MACE-MPA-0 (machine-learned potential) run on HfNbF6 (space group Fm-3m) finished: volume = 19 Å³/atom
WC run on TaNbGe (space group Fmmm) finished: volume = 17 Å³/atom
DFT-HSE06 run on LiYSe2 (space group R3m) finished: theoretical min. direct gap = 3.274 eV, harmonic average of the effective mass of holes over crystal directions = 0.473 m_0
evGW@r²SCAN run on Al4S2Te3Se (space group P1) finished: theoretical Eg = 3.9 eV